| compound | space group | system | functional | length of the most stretched Mg–F bond at 0% tensile strain [Å] | length of the most stretched Mg–F bond at 1% tensile strain [Å] | length of the most stretched Mg–F bond at 2.5% tensile strain [Å] | length of the most stretched Mg–F bond at 5% tensile strain [Å] | length of the most stretched Mg–F bond at 7.5% tensile strain [Å] | length of the most stretched Mg–F bond at 10% tensile strain [Å] |
|---|---|---|---|---|---|---|---|---|---|
| magnesium difluoride (MgF2) | P42/mnm | rutile type, tensile loading in the [001] direction, transverse and shear stresses relaxed | r2SCAN | 1.988 | 1.996 | 2.008 | 2.030 | 2.053 | 2.077 |